First-principles data

We ran HSE06@PBE on Ge2SiN4 (I-42d) (biaxial ε_∥ = -2%, (001) plane) and found that its calculated smallest direct gap is 4.462 eV.
We ran DFT-PBEsol on Mg2CdZn3O6 (Cm) and found that its calculated smallest direct gap is 1.087 eV.
We ran RPBE on InBAl2N4 (P-42m) and found that its calculated smallest direct gap is 1.888 eV.
We ran DFT-PBE on AuNaTe4 (P2/c) (pressurized to 2 GPa) and found that its calculated smallest direct gap is 0.566 eV.